DFT results

4H-SiC [P63mc], Pt on Si's site, 4H polytype, hexagonal (h) Si site, charge +2, no free-carrier scattering, 1e20 defects/cm³, averaged over directions by HSE06 (partly with r2SCAN force constants) + T-matrix and Boltzmann transport (remark: the same calculation in r2SCAN missed its lab check on dopants that give free carriers; the defect's scattering is probably a little low; from a small supercell, whose images affect the defect strongly) → lattice thermal conductivity at 200 K 184 W/(m K), lattice thermal conductivity at 400 K 115 W/(m K), lattice thermal conductivity at 600 K 86.2 W/(m K)
wurtzite BeO [P63mc], P on Be's site, charge +3, no free-carrier scattering, 1e20 defects/cm³, averaged over directions by r2SCAN + T-matrix and Boltzmann transport (remark: this method missed its lab check on dopants that give free carriers; the defect's scattering is probably a little low) → lattice thermal conductivity at 200 K 223 W/(m K), lattice thermal conductivity at 400 K 114 W/(m K), lattice thermal conductivity at 600 K 83.0 W/(m K)
BN [F-43m], vacancy on B's site, charge -3, no free-carrier scattering, 1e20 defects/cm³ by PBEsol (partly with r2SCAN force constants) + T-matrix and Boltzmann transport (remark: the same calculation in r2SCAN missed its lab check on dopants that give free carriers; the defect's scattering is probably a little low; a lower structure may have been missed; this charge state may not be the stable one) → lattice thermal conductivity at 200 K 904 W/(m K), lattice thermal conductivity at 400 K 348 W/(m K), lattice thermal conductivity at 600 K 266 W/(m K)
wurtzite AlN, Ga_Al defect, isotropic average, with 1e20 neutral defects per cm³ by r2SCAN + T-matrix and Boltzmann transport (remark: this method missed its lab check) → lattice thermal conductivity at 200 K 286 W/(m K), lattice thermal conductivity at 400 K 138 W/(m K), lattice thermal conductivity at 600 K 94.0 W/(m K)
diamond (C), Cl_C defect, defect charge +1, concentration 1e20 cm⁻³, carrier-phonon scattering not included by PBEsol (partly with r2SCAN force constants) + T-matrix and Boltzmann transport (remark: the same calculation in r2SCAN missed its lab check on dopants that give free carriers; from a small supercell, whose images affect the defect strongly; the force constants are rough) → lattice thermal conductivity at 200 K 822 W/(m K), lattice thermal conductivity at 400 K 394 W/(m K), lattice thermal conductivity at 600 K 347 W/(m K)
c-BP, Ge_B defect, defect charge +1, concentration 1e20 cm⁻³, carrier-phonon scattering not included by r2SCAN + T-matrix and Boltzmann transport (remark: this method missed its lab check on dopants that give free carriers) → lattice thermal conductivity at 200 K 268 W/(m K), lattice thermal conductivity at 400 K 129 W/(m K), lattice thermal conductivity at 600 K 91.0 W/(m K)
wurtzite ZnO, P_O defect, neutral defect, S = 1/2, concentration 1 × 10²⁰ cm⁻³, directionally averaged by PBEsol (partly with r2SCAN force constants) + T-matrix and Boltzmann transport (remark: the same calculation in r2SCAN missed its lab check; leaves out scattering by the defect's spin or reorientation; the change in the bonds probably reaches beyond the atoms calculated; sensitive to a small gap between the defect's levels) → lattice thermal conductivity at 200 K 39.8 W/(m K), lattice thermal conductivity at 400 K 21.5 W/(m K), lattice thermal conductivity at 600 K 14.4 W/(m K)
β-Si3N4 [P63/m], nitrogen vacancies, N position 2c on the triad axis, defect charge +1, n_defect = 1 × 10²⁰ cm⁻³, carrier–phonon scattering omitted, orientation-averaged by PBEsol (partly with r2SCAN force constants) + T-matrix and Boltzmann transport (remark: the same calculation in r2SCAN missed its lab check on dopants that give free carriers; the defect's scattering is probably a little low; this method makes the pure crystal's conductivity far too high; a lower structure may have been missed; this charge state may not be the stable one) → lattice thermal conductivity at 200 K 127 W/(m K), lattice thermal conductivity at 400 K 67.8 W/(m K), lattice thermal conductivity at 600 K 46.8 W/(m K)
diamond cubic Si [Fd-3m], Ti_Si defect, charge q = 0, n_def = 1×10²⁰ cm⁻³ by HSE06 (partly with r2SCAN force constants) + T-matrix and Boltzmann transport (remark: the same calculation in r2SCAN missed its lab check; from a small supercell, whose images affect the defect strongly) → lattice thermal conductivity at 200 K 112 W/(m K), lattice thermal conductivity at 400 K 61.7 W/(m K), lattice thermal conductivity at 600 K 43.8 W/(m K)
MgO [Fm-3m], As_Mg defect, defect charge +1, concentration 1e20 cm⁻³, carrier-phonon scattering not included by r2SCAN + T-matrix and Boltzmann transport (remark: this method missed its lab check on dopants that give free carriers; the defect's scattering is probably a little low) → lattice thermal conductivity at 200 K 63.6 W/(m K), lattice thermal conductivity at 400 K 32.7 W/(m K), lattice thermal conductivity at 600 K 21.4 W/(m K)
zinc-blende InAs, Cl_As defect, defect charge +2, concentration 1e20 cm⁻³, carrier-phonon scattering not included by PBEsol (partly with r2SCAN force constants) + T-matrix and Boltzmann transport (remark: the same calculation in r2SCAN missed its lab check on dopants that give free carriers; the defect's scattering is probably a little low; the host's gap nearly or wholly closes in this functional) → lattice thermal conductivity at 200 K 14.4 W/(m K), lattice thermal conductivity at 400 K 8.14 W/(m K), lattice thermal conductivity at 600 K 5.60 W/(m K)
β-Ga2O3, Au_Ga defect, 1×10²⁰ defects per cm³ on octahedral gallium sites, each of charge +2, ignoring scattering by free electrons and holes, mean over crystal directions by PBEsol (partly with r2SCAN force constants) + T-matrix and Boltzmann transport (remark: the same calculation in r2SCAN missed its lab check on dopants that give free carriers; the defect's scattering is probably a little low) → lattice thermal conductivity at 200 K 21.8 W/(m K), lattice thermal conductivity at 400 K 10.8 W/(m K), lattice thermal conductivity at 600 K 7.25 W/(m K)
diamond-cubic Ge [Fd-3m], O_Ge defect, charge state -2, off-site O (interstitial–vacancy-like), free-carrier scattering neglected, defect concentration 1×10²⁰ cm⁻³ by PBEsol (partly with r2SCAN force constants) + T-matrix and Boltzmann transport (remark: the same calculation in r2SCAN missed its lab check on dopants that give free carriers; rough, as its electronic state depends on the k-points; the host's gap nearly or wholly closes in this functional; rough, as it relaxed to another structure than r2SCAN's; that move may be an artifact of one k-point; rough, as its distortion may be an artifact of one k-point) → lattice thermal conductivity at 200 K 22.3 W/(m K), lattice thermal conductivity at 400 K 14.5 W/(m K), lattice thermal conductivity at 600 K 10.8 W/(m K)
ZnInGaO4 [R3m], Al on Ga's site, ordered model, neutral, 1e20 defects/cm³, averaged over directions by PBEsol (partly with r2SCAN force constants) + T-matrix and Boltzmann transport (remark: the same calculation in r2SCAN missed its lab check; the real, disordered material conducts heat much less well) → lattice thermal conductivity at 200 K 39.0 W/(m K), lattice thermal conductivity at 400 K 15.8 W/(m K), lattice thermal conductivity at 600 K 9.85 W/(m K)
cubic BAs [F-43m], Fe_i defect, defect conc. 1E20/cm³, zero charge, 2 unpaired e⁻ by r2SCAN + T-matrix and Boltzmann transport (remark: this method missed its lab check; leaves out scattering by the defect's spin or reorientation) → lattice thermal conductivity at 200 K 206 W/(m K), lattice thermal conductivity at 400 K 117 W/(m K), lattice thermal conductivity at 600 K 90.2 W/(m K)
cubic InP [F-43m], F_i defect, defect charge -1, concentration 1e20 cm⁻³, carrier-phonon scattering not included by PBEsol (partly with r2SCAN force constants) + T-matrix and Boltzmann transport (remark: the same calculation in r2SCAN missed its lab check on dopants that give free carriers; the defect's scattering is probably a little low) → lattice thermal conductivity at 200 K 43.2 W/(m K), lattice thermal conductivity at 400 K 22.5 W/(m K), lattice thermal conductivity at 600 K 14.4 W/(m K)
zinc-blende Ge0.5Si0.5 [F-43m], S_Ge defect, modeled as ordered, spin-1/2 defects of charge +1 at 1 × 10²⁶ m⁻³, scattering by free carriers omitted by r2SCAN + T-matrix and Boltzmann transport (remark: this method missed its lab check on dopants that give free carriers; leaves out scattering by the defect's spin or reorientation; rough, as its electronic state depends on the k-points; the real, disordered material conducts heat much less well; its structure depends on the supercell's size) → lattice thermal conductivity at 200 K 65.3 W/(m K), lattice thermal conductivity at 400 K 39.6 W/(m K), lattice thermal conductivity at 600 K 30.2 W/(m K)